r²SCAN gives orthorhombic YCrSe₃ (space group Pnma) a largest sphere-integrated spin magnetisation of 2.89 Bohr magnetons, a mean spin-splitting energy over the uppermost 1 eV of the occupied bands of 0.028 eV, a mean spin-splitting energy over the first 1 eV of the unoccupied bands of 0.017 eV and a min E(other magnetic orders) − min E(altermagnetic orders) of 0.4 meV per magnetic atom.
r²SCAN gives Co6AgP4 (space group P-6m2) (remark: metallic, and in good metals electrons carry most of the heat) a bulk-to-shear modulus ratio of 2.13, a P-wave velocity V_P of 6.73 km s⁻¹, a shear wave velocity of 3.61 km s⁻¹, an average acoustic velocity of 4.03 km s⁻¹, a Θ_D of 537 K and a lower limit of lattice thermal conductivity of 1.5 W m⁻¹ K⁻¹.
r2SCAN+U predicts that tungsten bronze-type K₂CeTa₅O₁₅ has an EFG V_zz (K) of 1.68 ×10²¹ V/m², an EFG asymmetry parameter η at the K site of 0.42, an absolute value of the nuclear quadrupole coupling constant of potassium of 2.45 MHz and a highest zero-field quadrupole resonance frequency of the K nuclei of 1.26 MHz.
r2SCAN+rVV10 predicts that trigonal KCaAcBr₆ (space group P3̄1c) has an absolute value of the nuclear quadrupole coupling constant of bromine of 50.6 MHz and a highest zero-field quadrupole resonance frequency of the Br nuclei of 25.3 MHz.